Calculated properties

fcc Al(100)/orthorhombic TiP$_2$S$_6$(100) / r²SCAN+rVV10 / shortest distance across the interface: 2.26 Å / interface dipole: -0.96 eV
Fm-3m Ir2P(110) on Pnma GdScO3(100) / r²SCAN+rVV10 / shortest distance across the interface: 2.04 Å / interface dipole: 1.08 eV